With PBE, we obtain for CuCoMnGe2 in Pmma a volume per atom of 13.5 Å^3/atom.
With PET-MAD-S 1.6 (machine-learned potential), we obtain for Li3ZnSn in R3m a volume per atom of 16.7 Å^3/atom.